Ag20Bi3TcOF31 [#8]
functional: r²SCAN
formation energy: -1.52 eV/atom

Cs3Sc6O4N4 [#11]
functional: r²SCAN+rVV10
formation energy: -2.42 eV/atom

KTaW8Se6S12 [#194]
functional: r²SCAN+rVV10
formation energy: -0.89 eV/atom

Cd3AsI2Br [#6]
functional: r²SCAN+rVV10
formation energy: -0.56 eV/atom

W2Pt2C [R-3m]
functional: r²SCAN
formation energy: -0.10 eV/atom

MoAsTe2 [#164]
functional: optB86b-vdW
formation energy: -0.18 eV/atom

chromatite (calcium chromate(VI))
functional: r²SCAN
formation energy: -2.53 eV/atom
experiment: formation enthalpy = -1379 kJ/mol (298.15 K)

Nb4AlC3 [P63/mmc]
functional: r²SCAN
formation energy: -0.65 eV/atom

Sc8C5F3 [#115]
functional: r²SCAN
formation energy: -1.58 eV/atom

Ni20Zn2GaB6 [#225]
functional: r²SCAN
formation energy: -0.28 eV/atom

NiRh4Ga3 [#47]
functional: r²SCAN
formation energy: -0.58 eV/atom

Zn3Al3O8 [#166]
functional: r²SCAN
formation energy: -2.46 eV/atom

GaAlCl6 [P-31m]
functional: r²SCAN+rVV10
formation energy: -1.61 eV/atom

InAl3O6 [#146]
functional: r²SCAN
formation energy: -2.88 eV/atom

Sr2Y2O5 [Cmcm]
functional: r²SCAN
formation energy: -3.45 eV/atom

CaZn(SO4)2 [#12]
functional: HSE06
formation energy: -1.89 eV/atom

barium metavanadate [#21]
functional: HSE06
formation energy: -2.72 eV/atom
experiment: formation enthalpy = -2282 kJ/mol (298 K)

copper(II) metaborate [#14]
functional: r²SCAN
formation energy: -1.96 eV/atom

vanadium(II) sulfide [#59]
functional: GGA-PBEsol
formation energy: -0.81 eV/atom
experiment: VS (B8, P63/mmc): formation enthalpy = -188 kJ/mol (298 K)

Ba2ScZrSn2 [#115]
functional: r²SCAN+rVV10
formation energy: -0.62 eV/atom

PtCu2Be8Zn [#160]
functional: r²SCAN
formation energy: -0.28 eV/atom

Sc5Bi4Te [I4/m]
functional: r²SCAN+rVV10
formation energy: -0.96 eV/atom

Zr2Al3Pb2C3 [#194], non-spin-polarized
functional: r²SCAN+rVV10
formation energy: -0.34 eV/atom

La5LuYSc3Al5SiO23N [#5]
functional: HSE06
formation energy: -3.40 eV/atom